clean (111) facet of Cu, reaction Hf(NEtMe)4 → C12H31HfN4* + H* (by C-H scission; Hf(NEtMe)4 = tetrakis(ethylmethylamido)hafnium) at a full inhibitor layer of pyridine (bound by pyridine → C5H4N* + ½ H2; 4.7 per nm²), 1.48 nm² periodic slab model | r2SCAN+rVV10 (remark: the inhibitors move aside, over an unknown barrier) | Bader charge of the reacting Cu atom at the transition state 0.20 e | Bader charge of the reacting C atom at the transition state -0.19 e | Bader charge of the reacting H atom at the transition state -0.15 e
Cu2O(100) slab with 5.6 bridge-bonded OH per nm² (native Cu oxide model), reaction CoCp2 → C10H9Co* + H* (by C-H scission; CoCp2 = bis(cyclopentadienyl)cobalt), 1.43 nm² periodic slab model | r2SCAN+rVV10 | Bader charge of the reacting Cu atom at the transition state 0.54 e | Bader charge of the reacting O atom at the transition state -1.17 e | Bader charge of the reacting C atom at the transition state -0.37 e | Bader charge of the reacting H atom at the transition state 0.36 e